Compound	Case	Theory	Remark	Result
a-HfO₂ with 6.7 F/nm²	reaction F* + MoOCl4 → Cl* + MoOFCl3, 1.19 nm² cell	r2SCAN+rVV10	not checked against measurements; one patch of a glass that a learned potential made; the slab has a lower form	energy of the adsorbed products relative to the separated reactants -1.46 eV; E(separated products) − E(separated reactants) 0.13 eV; E_des of the gaseous product 1.59 eV
clean (100)-oriented TiN surface	Mo(CO)6 adsorbed on a full inhibitor layer of (dimethylamino)dimethyl(octyl)silane (bound by SiMe2(nOct)(NMe2) → SiC12H28N* + ½ H2; 1.1 per nm²), less one molecule per cell,, 1.78 nm² cell	rev-vdW-DF2//r2SCAN+rVV10	not checked against measurements; its electronic state is in doubt	molecular E_ads, negative for exothermic adsorption -1.26 eV
amorphous SiO2 with 4.1 OH per nm²	reaction O-H* + Ru(EtCp)2 → O-Ru(EtCp)* + EtCpH (Ru(EtCp)2 = bis(ethylcyclopentadienyl)ruthenium) at a full inhibitor layer of dichlorodimethylsilane (bound by SiMe2Cl2 + H* → SiC2H6Cl* + HCl; 2.8 per nm²), 1.45 nm² cell, gas at 10 Pa	transition-state theory on optB88-vdW//r2SCAN+rVV10	not checked against measurements; one patch of a glass that a learned potential made; the slab has a lower form; with estimated vibrations	log10 k_des (k_des in s⁻¹) for the gaseous product at 250 °C 12.6
bare W(110) surface	reaction Hf(NMe2)4 → C8H23HfN4* + H* (by C-H scission; Hf(NMe2)4 = tetrakis(dimethylamido)hafnium) at a full inhibitor layer of butanethiol (bound by BuSH → C4H9S* + ½ H2; 6.1 per nm²), less one molecule per cell,, 1.48 nm² cell	r2SCAN+rVV10	not checked against measurements; a higher saddle may lie on the way; an unconfirmed saddle; the reference layer relaxed to a lower form	transition-state level, with the zero of energy at the separated reactants 2.22 eV; activation energy from the adsorbed state 2.88 eV; inhibitor-induced shift in transition-state energy (inhibited minus uninhibited surface, each at its best site) 5.84 eV